wurtzite aluminium nitride (space group P6_3mc), Hf–Hf complex (Hf_{Al}–Hf_{Al}), charge -1, spin 1/2, about Cs symmetry, nucleus: Al with 4 N at 1.77 to 1.90 Å, 3.32 Å from the atom with the most spin by r²SCAN on HSE06 geometries (remark: the isotropic part lacks core polarization) → ²⁷Al isotropic hyperfine coupling constant 43.1 MHz, ²⁷Al anisotropic hyperfine constant b (A∥ = a + 2b) 2.63 MHz